fcc Ba, r2SCAN-relaxed structure by r²SCAN + Boltzmann transport with a constant mean free path (remark: not checked against measurements; the lattice has imaginary phonons at 295 K in one or more functionals) → three-axis-averaged transverse orbital Δρ/ρ(0) at Bℓ = 100 T nm (ℓ the mean free path) 4.1 %, three-axis-averaged transverse orbital Δρ/ρ(0) at Bℓ = 1000 T nm (ℓ the mean free path) 140 %, three-axis-averaged longitudinal orbital magnetoresistance at Bλ = 100 T·nm 4.0 %, three-axis-averaged longitudinal orbital magnetoresistance at Bλ = 1000 T·nm 89 %
GaP (space group F-43m, cubic), calcium on a gallium site at a coherent twin boundary (CTB) on (111), ortho-twin, in the -1 charge state by HSE06 on r²SCAN geometries (VASP) (remark: not checked against measurements; uncertain by about 0.005 eV from the potential step across the fault) → dopant segregation energy at the site closest to the fault plane, taken from the side of the polar fault with the lower dopant energy, negative values meaning segregation is favored -0.055 eV, dopant segregation energy at the most favorable site near the fault, taken from the side of the polar fault with the lower dopant energy, negative values meaning segregation is favored -0.113 eV
OZn, F interstitial defect, charge state -1, free-carrier scattering neglected, defect concentration 1 × 10²⁰ cm⁻³, T = 300 K, RTA by r²SCAN + T-matrix and Boltzmann transport (remark: this method missed its lab check on dopants that give free carriers; the defect's scattering is probably a little low) → frequency below which phonons contribute 50% of κL 2.0 THz, phonon MFP at 50% thermal conductivity accumulation 120 nm
dissociation of adsorbed CH3C(CH)N into adsorbed CH3C(C)N and H on Co(0001) by RPBE//rev-vdW-DF2 (remark: not checked against measurements) → energy change of the surface reaction, each species adsorbed on its own 0.13 eV
Cl/Si(100)-(2×1) with Cl-Si-Si-Cl dimers, etch step (*Si)2(*SiCl)SiCl + HF(g) → (*Si)2(*SiCl)SiF + HCl(g) (HF replacing Cl), simulation cell of 1.18 nm² by transition-state theory on r²SCAN+rVV10 (remark: this method missed its lab check on barriers) → log10(r/s⁻¹) for barrier crossing per vacant site from the gas at 1 Torr and 25 °C -10.8, log10(r/s⁻¹) for barrier crossing per vacant site from the gas at 1 Torr and 250 °C -4.9, log10(r/s⁻¹) for barrier crossing per vacant site from the gas at 1 Torr and 600 °C -1.7, log₁₀[k(25 °C)/s⁻¹] for reaction from the adsorbed complex -5.5, log₁₀[k(250 °C)/s⁻¹] for reaction from the adsorbed complex 1.3
Ru(C2H5)(CO)* → Ru(CO)* + C2H5* on Ru(10-11) by RPBE//rev-vdW-DF2 → energy barrier for the surface reaction from the adsorbed initial state 0.41 eV
Ru4Si3 (space group Pnma, orthorhombic) by r²SCAN+rVV10//rev-vdW-DF2 → formation enthalpy -0.56 eV per atom
amorphous WO3 with 4.1 OH per nm² (a model of tungsten's native oxide), reaction O-H* + RuO4 → O-RuO3(OH)*, 1.46 nm² cell by optB88-vdW//r²SCAN+rVV10 (remark: not checked against measurements; one patch of a glass that a learned potential made; the product isn't quite the equation's) → ΔEr for forming the adsorbed products from the non-interacting reactants 0.25 eV
C-doped Ge (Fd-3m, 2.0×10²⁰ cm⁻³, 0.463 at.% substitutional C), neutral dopants arranged periodically, fixed undoped r2SCAN cell, without spin-orbit interaction, Ec evaluated at L by TASK on r²SCAN geometries (remark: not checked against measurements) → doping-induced valence band edge shift (aligned at the host cores) -0.007 eV, remaining spectral weight at the top of the valence band 99 %, fraction of the valence band edge state on carbon 0.4 %, energy shift of the bottom of the conduction band on doping, with the cores of the host atoms lined up -0.041 eV, retained spectral weight at the conduction band minimum (CBM) 95 %, projection of the CBM state onto C 1.0 %
Mo (space group Im-3m), interstitial C, 108-site supercell by r2SCAN → maximum principal value of the elastic dipole Pij 27.2 eV
H_i in a-In-Ga-O (In:Ga = 3:1), model 8 (180 atoms/cell) by r2SCAN (remark: a learned potential made the glass; the activation energy is too high, to judge by measurements) → long-range migration barrier from the lowest-energy site, charge state +1 1.46 eV
NF3 on an isolated monolayer of MoS2, molecular adsorption, coverage 0.72 nm⁻² by HSE06-D3//r²SCAN+rVV10 (remark: not checked against measurements) → energy of adsorption, negative when adsorption is favorable -0.16 eV